Calculated properties

Compound	Symmetry	System	Method	Fraction of states at the poorer edge of the gap from a single magnetic species in dynamical mean-field theory [%]
bixbyite Ti2O3	-	double counting: following, bands: r2scan, kelvin: 600	r2SCAN+DMFT at 600 K	92
ZnMoO3	R-3c, no. 167	double counting: following, bands: r2scan, kelvin: 600	r2SCAN+DMFT at 600 K	0.00
CaFe2O3	Pmmn, no. 59	-	PBEsol+DMFT at 600 K	74
MgV3Si2O8	R-3m	double counting: following, bands: pbesol, kelvin: 600	PBEsol+DMFT at 600 K	86
Ni5O6	C2/m	-	r2SCAN+DMFT at 600 K	29
Bi5V2O12	C2	-	PBEsol+DMFT at 600 K	42
BaRuF5	P2_1/c, no. 14	-	PBEsol+DMFT at 600 K	88
orthorhombic LiMnO2	-	double counting: following, bands: pbesol, kelvin: 600	PBEsol+DMFT at 600 K	62
CaFeO2	R-3m, no. 166	-	PBEsol+DMFT at 600 K	82